Q: What does r²SCAN give for Ta4Nb3Co6 (R-3m)?
A: The density of states at the Fermi energy is 0.91 per eV per atom.

Task: estimate the r²SCAN result for C₄NbTi₅ (C2/m, No. 12).
Answer: density of states at the Fermi energy 0.58 per eV per atom

Task: estimate the r²SCAN result for MgSn₃ (I4/mmm, No. 139).
Answer: density of states at the Fermi energy 0.49 per eV per atom

Q: What does r²SCAN give for Au₂Pd (R3̄m, No. 166)?
A: The density of states at the Fermi energy is 0.42 per eV per atom.

Q: What does r²SCAN give for Pd₃Pt₂Sr₈ (Cmmm, No. 65)?
A: The density of states at the Fermi energy is 0.15 per eV per atom.

Task: estimate the r²SCAN result for FeVW (P4/nmm, No. 129).
Answer: density of states at the Fermi energy 0.44 per eV per atom

Q: What does r²SCAN give for Al₂Au₄Sr₃ (C2/m, No. 12)?
A: The density of states at the Fermi energy is 0.57 per eV per atom.

Q: What does r²SCAN give for Ag₂Ga (P6̄2m, No. 189)?
A: The density of states at the Fermi energy is 0.31 per eV per atom.

Task: estimate the r²SCAN result for B₂Fe₅MoTi₂ (P4/mbm, No. 127).
Answer: density of states at the Fermi energy 0.091 per eV per atom

Q: What does r²SCAN give for As₈Cu₅Y₄ (Amm2, No. 38)?
A: The density of states at the Fermi energy is 0.13 per eV per atom.

Q: What does r²SCAN give for Hf₉SV₄ (P6₃/mmc, No. 194)?
A: The density of states at the Fermi energy is 0.99 per eV per atom.

Task: estimate the r2SCAN+rVV10 result for Sn2Sb2Te5 (P-3m1).
Answer: density of states at the Fermi energy 0.072 per eV per atom